At the DFT-HSE06 level, CuO6V2 in #65 (remark: the magnetic order is undecided) shows a net spin moment of 0.00 μB/atom.

According to DFT-r2SCAN, the TaW4(105) surface in #139 has a surface energy γ of 3.42 J/m^2.

According to r2SCAN+rVV10, the HgTe4Zn3(001) surface in #121 has a surface energy γ of 0.51 J/m^2.

According to r2SCAN+U+rVV10, Ba17Ti14O44(O2) in Immm has a net spin moment of 0.00 μB/atom.